| Compound | Space group | Theory | Result |
|---|---|---|---|
| Ru$_2$TaHf | Fm-3m | r²SCAN | reflectance trough wavelength 700 nm; R$_{min}$ at the reflectivity dip 42 % |
| C$_7$H$_{13}$O$_8$N | P1 | r²SCAN+rVV10 | average C Bader charge 0.97 e; average H Bader charge 0.33 e; average O Bader charge -1.24 e; average N Bader charge -1.12 e |
| V$_6$PbO$_{11}$ | C2/m | r²SCAN+U | spin polarisation of the current 100 % |
| CrTa$_{14}$Ti | Cmmm | r²SCAN | magnetic moment at the Ti site -0.78 Bohr magnetons; magnetic moment at the Cr site 2.39 Bohr magnetons |
| MoNbZr | I4mm | r²SCAN | volume-specific absorption cross-section σ$_{abs}$/V of a small sphere in H₂O (400–700 nm) 10 μm²/μm³; volume-specific absorption cross-section σ$_{abs}$/V of a small sphere in H₂O (700–1350 nm) 4.8 μm²/μm³ |
| Cs2SiB4O9 | C2 | r²SCAN shifted to the HSE06 gap | lowest photon energy with direct absorption coefficient α$_{dir}$ ≥ 1 μm⁻¹ 7.40 eV; theoretical absorption threshold measured from the band-gap energy 0.96 eV; lowest photon energy with direct absorption coefficient α$_{dir}$ ≥ 10 μm⁻¹ 8.51 eV; absorption coefficient at 589 nm from direct transitions 0.00 per μm; photovoltaic efficiency limit of a 0.5 μm film from direct optical transitions 0.0 % |
| In$_2$Sc$_3$Te$_6$ | C2/m | r²SCAN+rVV10 | Fermi-level density of states g(E$_F$) in the presence of SOC 0.30 per eV per atom |
| MoTiB$_2$ | Amm2 | r²SCAN | reflectance trough wavelength 410 nm; R$_{min}$ at the reflectivity dip 43 % |
| Al$_2$Mn | Cmmm | r²SCAN | unscreened free-carrier plasma energy ħω_p 3.24 eV; smallest principal value of unscreened ħω_p 2.25 eV; lowest-energy plasmon 17.10 eV; solar absorptivity of the opaque material 40 %; light transmittance τ$_v$ of a 10 nm layer 16 %; hyperbolic window width 0.00 eV |
| Sr2Zn3InGe4 | P-4m2 | r²SCAN | volume-specific absorption cross-section σ$_{abs}$/V of a small sphere in H₂O (400–700 nm) 11 μm²/μm³; volume-specific absorption cross-section σ$_{abs}$/V of a small sphere in H₂O (700–1350 nm) 5.7 μm²/μm³ |
| AlZnRh$_4$Sc$_2$ | P4/mmm | r²SCAN | imaginary part of the interband dielectric function at 0.5 eV 66; imaginary part of the interband dielectric function at 0.75 eV 30; imaginary part of the interband dielectric function at 1 eV 28; imaginary part of the interband dielectric function at 1.25 eV 34; imaginary part of the interband dielectric function at 1.5 eV 28; imaginary part of the interband dielectric function at 2 eV 16 |
| Zr$_2$SiAsTe$_2$ | P-4m2 | r²SCAN+rVV10 | bulk elastic modulus 50 GPa |